According to DFT-r2SCAN, Al3Mg2O8Sc (R-3m) has a me* of 0.50 m_e.